## Al3Co2Cu4Pt (space group P3m1), neutral antisite Cu on the Co sublattice (CuCo) (11-fold site), 30-atom cell
DFT (r2SCAN) results
density of states within about 0.4 eV of the Fermi level: 0.449 states/eV per atom
spin polarisation near the Fermi level: -19.80 %
net spin moment of the cell: 8.383 μB
largest spin moment on one atom: 1.832 μB

## BiCuZn (space group Cmcm), sheet, 2 layers
r2SCAN+D3(BJ) results
mean distance to the nearest neighbour: 2.637 Å
height between the outermost atoms: 16.14 Å
mean spacing of the layers: 9.674 Å

## CuO8P2Zn2 (space group P-1)
hybrid DFT (HSE06) results
largest spin moment on one atom: 0.776 μB

## YSiTe3 (space group P-31m)
r2SCAN+D3(BJ) results
volume: 33.2 Å³/atom

## Cd4S3Se (space group P-4m2), neutral Se vacancy, 32-atom cell, from the pure elements
hybrid DFT (HSE06) results
remark: doubtful: it includes the strain energy of another functional's geometry
formation energy: 3.04 eV

## Ca2Ge4Ir3Pd (space group P-4m2), neutral Ge self-interstitial (Ge_i), 30-atom cell, from the pure elements
DFT (r2SCAN) results
formation energy: 2.20 eV

## Co2CuPt3 (space group P4/mmm), (101) surface plane, 7.8 Å film
AM05 results
work function: 4.65 eV

## K2NaNbSe4, (100) film, about 12 Å thick (on the ordered crystal's own axes), with S for the outermost Se
hybrid DFT (HSE06) results
electron affinity: 3.45 eV

## PS4Sc5 (space group Immm), neutral S vacancy (VS) (site 2 of 2), 30-atom cell, from the pure elements
DFT (r2SCAN) results
formation energy: 4.35 eV

## CuPd6Zn2 (space group Fmmm), neutral interstitial H atom (H_i), 27-atom cell, from the pure elements
GAM results
remark: doubtful: it includes the strain energy of another functional's geometry
formation energy: 0.07 eV

## CLa3Sb (space group P6_3/mmc)
DFT-PBEsol results
density of states within about 0.2 eV of the Fermi level: 0.947 states/eV per atom
shear modulus (Hill average): 25.28 GPa
Young's modulus (Hill average): 65.35 GPa
elastic constant C11: 90.58 GPa
elastic constant C12: 47.25 GPa
elastic constant C13: 23.04 GPa

## Zr2Sn2S7Se (space group Pm), sheet, 1 layer
HSE12 results
calculated band gap: 1.41 eV

## Ga2Se4Te (space group I4/m)
DFT (r2SCAN) results
bulk modulus: 22 GPa

## BrH2ISr2 (space group P4mm), neutral Sr vacancy (VSr) (site 1 of 2), 24-atom cell, from the pure elements
DFT-PBEsol results
formation energy: 7.34 eV

## BaMg2Au (space group R3m), (11-20) surface, 9.6 Å film
DFT (r2SCAN) results
work function: 2.88 eV

## Cd4S3Te (space group P-4m2), neutral Te vacancy (VTe), 32-atom cell
hybrid DFT (HSE06) results
calculated widest gap near the Fermi level: 1.579 eV
calculated gap between filled and empty levels: 1.579 eV

## Rh3CuAl2 (space group P4/mmm)
SevenNet-0 (machine-learned potential) results
volume: 13.6 Å³/atom

## RuIr3 (space group P63/mmc), Cr substituting for Ru, 1 in 6
HSE12s results
density of states within about 0.4 eV of the Fermi level: 0.878 states/eV per atom

## WMo3Se6Te2 (space group Pm), Sb substituting for Te (next to 2 Mo and 1 W), 1 in 4
hybrid DFT (HSE06) results
calculated widest gap near the Fermi level: 0.597 eV
calculated gap between filled and empty levels: 0.000 eV

## B4Hf3Nb3 (space group Amm2)
hybrid DFT (HSE06) results
density of states within about 0.4 eV of the Fermi level: 0.483 states/eV per atom
energy of mixing from Nb3B2 and Hf3B2 in the P4/mbm structure: 2.252 meV/atom

## BeS2Zn (space group Pna2_1), Cu-on-Zn substitution (CuZn), 1 in 8
r2SCAN+D3(BJ) results
net spin moment of the cell: 0.999 μB
largest spin moment on one atom: 0.403 μB

## Cl2Cs2F4Ti (space group C2/m), (010) surface plane, 13.7 Å film
HISS+SOC results
electron affinity: 3.25 eV

## Al2CTi6 (space group Fm-3m), (111) surface plane, 9.4 Å film
DFT-PBEsol results
surface energy: 2.06 J/m2

## ilmenite-type CuO3V (space group R-3), Sb-on-Cu substitution (Sb_Cu), 1 in 8
DFT (r2SCAN) results
calculated gap between filled and empty levels: 0.000 eV